[r²SCAN+rVV10] triclinic C₃₀H₁₈N₄ [P1̄]: average partial charge on carbon by Bader partitioning = 0.13 e, average partial charge on hydrogen by Bader partitioning = 0.06 e, average partial charge on nitrogen by Bader partitioning = -1.23 e
[r²SCAN+U+rVV10] triclinic Cl₆InK₂V [P1̄]: average partial charge on potassium by Bader partitioning = 0.88 e, average partial charge on indium by Bader partitioning = 0.85 e, average partial charge on vanadium by Bader partitioning = 1.76 e, average partial charge on chlorine by Bader partitioning = -0.73 e
[r2SCAN] tetragonal Al₄Nb₂Sc [I4/mmm]: average partial charge on scandium by Bader partitioning = 1.51 e, average partial charge on niobium by Bader partitioning = 0.00 e, average partial charge on aluminum by Bader partitioning = -0.38 e
[r2SCAN] tetragonal SbTa₃ [P4/mmm]: average partial charge on tantalum by Bader partitioning = 0.29 e, average partial charge on antimony by Bader partitioning = -0.88 e
[r2SCAN] hexagonal Fe₆Sn₆Zr [P6/mmm]: average partial charge on zirconium by Bader partitioning = 1.31 e, average partial charge on iron by Bader partitioning = 0.02 e, average partial charge on tin by Bader partitioning = -0.24 e
[r2SCAN] Ti5AuSn3 [Ima2]: average partial charge on titanium by Bader partitioning = 1.10 e, average partial charge on gold by Bader partitioning = -1.23 e, average partial charge on tin by Bader partitioning = -1.42 e
[r2SCAN] CeZn2Ga2 [I4/mmm]: average partial charge on cerium by Bader partitioning = 1.46 e, average partial charge on zinc by Bader partitioning = -0.39 e, average partial charge on gallium by Bader partitioning = -0.34 e
[r2SCAN] monoclinic S₄Ti₃V [P2/m]: average partial charge on titanium by Bader partitioning = 1.48 e, average partial charge on vanadium by Bader partitioning = 1.27 e, average partial charge on sulfur by Bader partitioning = -1.42 e
[r2SCAN] monoclinic LuO₆Sr₂Ta [P2₁/c]: average partial charge on strontium by Bader partitioning = 1.62 e, average partial charge on lutetium by Bader partitioning = 2.18 e, average partial charge on tantalum by Bader partitioning = 3.00 e, average partial charge on oxygen by Bader partitioning = -1.40 e
[r2SCAN] tetragonal Sc₄Y [I4/mmm]: average partial charge on yttrium by Bader partitioning = 0.47 e
[r2SCAN] Ca2PdPt4Ge3 [P-4m2]: average partial charge on calcium by Bader partitioning = 1.45 e, average partial charge on palladium by Bader partitioning = -0.25 e, average partial charge on platinum by Bader partitioning = -0.92 e, average partial charge on germanium by Bader partitioning = 0.34 e
[r2SCAN] tetragonal Al₂S₈Zn₅ [I4̄m2]: average partial charge on zinc by Bader partitioning = 0.95 e, average partial charge on aluminum by Bader partitioning = 2.33 e, average partial charge on sulfur by Bader partitioning = -1.18 e
[r2SCAN] orthorhombic AsMn₄P₃ [Pmm2]: average partial charge on manganese by Bader partitioning = 0.92 e, average partial charge on arsenic by Bader partitioning = -0.73 e, average partial charge on phosphorus by Bader partitioning = -0.98 e
[r2SCAN] tetragonal Pt₃RhSn₄Sr₂ [P4̄m2]: average partial charge on strontium by Bader partitioning = 1.44 e, average partial charge on rhodium by Bader partitioning = -0.71 e, average partial charge on platinum by Bader partitioning = -1.35 e, average partial charge on tin by Bader partitioning = 0.47 e
[r2SCAN] Rb3GaO3 [C2/m]: average partial charge on rubidium by Bader partitioning = 0.82 e, average partial charge on gallium by Bader partitioning = 1.77 e, average partial charge on oxygen by Bader partitioning = -1.41 e
[r²SCAN+rVV10] triclinic C₃₄H₂₆ [P1̄]: average partial charge on carbon by Bader partitioning = -0.04 e, average partial charge on hydrogen by Bader partitioning = 0.05 e